LDA gives TiBr2I [Ama2, #40] a cell volume per atom of 27.7 A^3/atom.
PET-OMat-S (machine-learned potential) predicts that LaCoPdP2 [P4/nmm, #129] has a cell volume per atom of 16.3 A^3/atom.
GGA-PBEsol predicts that InAl2As3 [Cc, #9] has a cell volume per atom of 24.4 A^3/atom.
r²SCAN gives CaLa2ZrO6 [P2_1/c, #14] a cell volume per atom of 14.6 A^3/atom.
r²SCAN predicts that Cu3NiTe2Se2 [Cmm2, #35] has a cell volume per atom of 22.1 A^3/atom.
GGA-PBEsol gives YAgS2 [P3m1, #156] a cell volume per atom of 22.3 A^3/atom.
GGA-PBEsol gives Sc2LiAgSe4 [Ima2, #46] a cell volume per atom of 20.7 A^3/atom.
SevenNet-l3i5 (machine-learned potential) predicts that Nb4Co3Rh [Fmm2, #42] has a cell volume per atom of 14.9 A^3/atom.